TaSiO4 (No. 2) by r2SCAN -> magnetic moment 0.0 μB per atom
CoPd5Si2 (No. 31) by r2SCAN -> density 9.45 g/cm³, energy above competing phases 98 meV/atom, cohesive energy 4.78 eV/atom, states at Fermi level 0.28 per eV per atom
LaAgSb2O5 (No. 2) by r²SCAN+rVV10 -> volume 19 Å³ per atom
V2O3 (No. 73) by r²SCAN+U -> density 4.78 g/cm³; vs experiment: V2O3 (rhombohedral, R-3c): density = 4.82 g/cm³
Ca4TiAs4 (No. 218) by r2SCAN -> volume 26 Å³ per atom
YNi2 (P63/mmc), (10-12) surface, no spin by r2SCAN -> surface energy 1.5 J/m²
PdTiO2 (No. 166) by r²SCAN+U -> largest atomic moment 0.37 μB, magnetisation 0.00 T, size of the spin polarisation at Fermi level 51 %
Sc3Fe2CoGe3 (Pnma) by r2SCAN -> formation energy -0.6 eV per atom
ZnSiO2 (No. 187) by r2SCAN -> density 3.40 g/cm³, energy above competing phases 36 meV/atom, cohesive energy 5.19 eV/atom, states at Fermi level 0.05 per eV per atom
Mn2SiO4 (No. 62) by r²SCAN+U -> largest altermagnetic splitting 0.19 eV, mean altermagnetic splitting 0.018 eV, lead of the best altermagnetic order over the best other 2.2 meV per magnetic atom
ScMn3Si (No. 129) by r2SCAN -> magnetic moment 0.0 μB per atom
Mn2Ni4Al3 (No. 139) by r2SCAN -> volume 12 Å³ per atom
BaMg2Sb2 (No. 164) by HSE06 -> calculated band gap 1.4 eV
Ir4As3 (Pnma), (010) surface by r2SCAN -> work function 5.1 eV
HfV3Al12 (P42/mnm) by r2SCAN -> volume 15 Å³ per atom
SrZnSn5 (Cmc21) by r2SCAN -> formation energy -0.2 eV per atom
Zn2Ru2O5 (No. 36) by r2SCAN -> density 7.04 g/cm³, energy above competing phases 285 meV/atom, cohesive energy 4.34 eV/atom, states at Fermi level 0.29 per eV per atom
ZrPt3Si (No. 63) by r2SCAN -> density 14.68 g/cm³, cohesive energy 6.45 eV/atom, states at Fermi level 0.355 per eV per atom
(01-12) TaVC surface (No. 156) by r2SCAN -> surface energy 2.9 J/m²
tetragonal FeCr2O4 by r²SCAN+U+rVV10 -> largest atomic moment 3.31 μB, magnetisation 0.32 T, lead of parallel spins over the best other order -40 meV per magnetic atom; vs experiment: FeCr2O4 (spinel, Fd-3m): saturation moment per atom = 0.12 μB (4 K)
FeAlCr2O6 (No. 146) by r²SCAN+U -> bulk modulus 235 GPa
Mg3Pd3In3Sb8 (No. 160), no spin by r²SCAN+rVV10 -> volume 27 Å³ per atom
(01-12) NaRu(OH)6 surface (No. 148) by r²SCAN+rVV10 -> surface energy 0.5 J/m²
(110) Ag4TeO5 surface (No. 15) by r2SCAN -> surface energy 0.7 J/m²